Calculated properties

According to r2SCAN on HSE06 geometries, Pd_Mg in MgO (charge +1, spin 1/2, about D4h symmetry, nucleus: Mg with 6 O at 2.05 to 2.11 Å, 4.26 Å from the atom with the most spin, mean of 2 alike) (remark: the isotropic part lacks core polarization) has a ²⁵Mg Fermi contact term a_iso of -3.95 MHz and an anisotropic ²⁵Mg hyperfine coupling constant b (A∥ = a + 2b) of -0.58 MHz.